HISS predicts that Nb<sub>3</sub>C<sub>2</sub> in Cmcm, orthorhombic has a V/N of 12.3 A^3/atom.